Pr2NCl3 [Ibam] | r²SCAN | main component Vzz of the EFG tensor at N -0.75 ×10²¹ V/m² | EFG asymmetry (N) 0.09 | magnitude of CQ(N) 0.369 MHz | position of the highest-frequency peak in the nitrogen NQR spectrum 0.285 MHz
AgB2PO6 [C2/c] | r2SCAN+rVV10 | main component Vzz of the EFG tensor at P -6.09 ×10²¹ V/m² | EFG asymmetry (P) 0.88
CsPdPS4 [I4/mcm] | r2SCAN+rVV10 | main component Vzz of the EFG tensor at Cs 7.26 ×10²¹ V/m² | EFG asymmetry (Cs) 0.00 | magnitude of CQ(Cs) 0.602 MHz | position of the highest-frequency peak in the cesium NQR spectrum 0.129 MHz | main component Vzz of the EFG tensor at P -1.39 ×10²¹ V/m² | EFG asymmetry (P) 0.00
InMoSbO6 [P42nm] | r²SCAN | main component Vzz of the EFG tensor at In 6.85 ×10²¹ V/m² | EFG asymmetry (In) 0.26 | magnitude of CQ(In) 128 MHz | position of the highest-frequency peak in the indium NQR spectrum 21.2 MHz | main component Vzz of the EFG tensor at Mo -14.3 ×10²¹ V/m² | EFG asymmetry (Mo) 0.53
Mg3Mn2Ga [Fd-3m] | r²SCAN | main component Vzz of the EFG tensor at Mg -1.02 ×10²¹ V/m² | EFG asymmetry (Mg) 0.50 | magnitude of CQ(Mg) 4.90 MHz | position of the highest-frequency peak in the magnesium NQR spectrum 1.41 MHz | main component Vzz of the EFG tensor at Mn -3.42 ×10²¹ V/m² | EFG asymmetry (Mn) 0.20
La3PdCu2In3 [P-62m] | r²SCAN | main component Vzz of the EFG tensor at In 4.50 ×10²¹ V/m² | EFG asymmetry (In) 0.28 | magnitude of CQ(In) 84.0 MHz | position of the highest-frequency peak in the indium NQR spectrum 13.9 MHz
AgCdPuO5 [C2/c] | r2SCAN+U | main component Vzz of the EFG tensor at Ag -12.0 ×10²¹ V/m² | EFG asymmetry (Ag) 0.65 | main component Vzz of the EFG tensor at Cd -15.8 ×10²¹ V/m² | EFG asymmetry (Cd) 0.28
LaPt4Al6 [P-6m2] | r²SCAN | main component Vzz of the EFG tensor at La -10.4 ×10²¹ V/m² | EFG asymmetry (La) 0.00 | magnitude of CQ(La) 52.0 MHz | position of the highest-frequency peak in the lanthanum NQR spectrum 11.1 MHz
LaRhCu [P-6m2] | r²SCAN | main component Vzz of the EFG tensor at La -6.08 ×10²¹ V/m² | EFG asymmetry (La) 0.00 | magnitude of CQ(La) 30.3 MHz | position of the highest-frequency peak in the lanthanum NQR spectrum 6.49 MHz | main component Vzz of the EFG tensor at Rh 5.78 ×10²¹ V/m² | EFG asymmetry (Rh) 0.00
Sc3Ru2PdGa3 [P-62m] | r²SCAN | main component Vzz of the EFG tensor at Sc 2.11 ×10²¹ V/m² | EFG asymmetry (Sc) 0.29 | magnitude of CQ(Sc) 11.2 MHz | position of the highest-frequency peak in the scandium NQR spectrum 2.38 MHz | main component Vzz of the EFG tensor at Ru 5.80 ×10²¹ V/m² | EFG asymmetry (Ru) 0.00
SrRhSn3 [I4mm] | r²SCAN | main component Vzz of the EFG tensor at Sr 1.13 ×10²¹ V/m² | EFG asymmetry (Sr) 0.00 | magnitude of CQ(Sr) 8.33 MHz | position of the highest-frequency peak in the strontium NQR spectrum 1.39 MHz | main component Vzz of the EFG tensor at Rh -0.45 ×10²¹ V/m² | EFG asymmetry (Rh) 0.00
CsRbNpF6 [P-31c] | r2SCAN+U | main component Vzz of the EFG tensor at Cs 6.08 ×10²¹ V/m² | EFG asymmetry (Cs) 0.00 | magnitude of CQ(Cs) 0.505 MHz | position of the highest-frequency peak in the cesium NQR spectrum 0.108 MHz | main component Vzz of the EFG tensor at Rb 3.83 ×10²¹ V/m² | EFG asymmetry (Rb) 0.00